First-principles data

crystal; case; functional; remark; Co 3d share of the orbital emptied by vertical ionization [%]; Co 4s share of the orbital emptied by vertical ionization [%]; root-mean-square radius of the orbital emptied by vertical ionization [Å]
gaseous Co(CO)(NO)(NMe3); name: carbonyl(nitrosyl)(trimethylamine)cobalt; ωB97M-V//ωB97X-D3(BJ); spin-contaminated; 89; 7; 0.9